Sc3BiSeTe5, 2D sheet by DFT-LDA (remark: doubtful) => valence band maximum below the vacuum level 5.2 eV